| Formula | Symmetry | System | Theory | Result |
|---|---|---|---|---|
| titanium(III) bromide (TiBr3) | R-3 | - | DFT (LDA) | density of states within about 0.2 eV of the Fermi level 0.727 states/eV per atom; spin polarisation near the Fermi level 96.85 %; largest spin moment on one atom 0.854 μB |
| InGa2Al3N6 | Cm | Vac_N (q = 0) center (next to 3 Al and 1 Ga), supercell size: 36 atoms | DFT-PBE | net spin moment of the cell 0.999 μB; largest spin moment on one atom 0.169 μB |
| Sn3PtSe8 | C2/m | two-dimensional structure, 2L | HSE06@PBE | calculated band gap 1.30 eV |
| zirconium(IV) selenide (ZrSe2) | - | two-dimensional structure | DFT-PBE | ionization potential 5.51 eV |